compound	space group	method	theoretical least direct gap [eV]
orthorhombic ZnInON	No. 29	r2SCAN+rVV10	0.49